First-principles data

Compound & Space group & Case & Theory & Work function φ [eV] \\
\hline
VRh2Ga & P4/mmm & (110) surface, 3.9 Å film & r²SCAN+SOC & 4.6 \\
TiWN2 & P3m1 & (11-20) surface, 7.6 Å film & HSE06 & 3.8 \\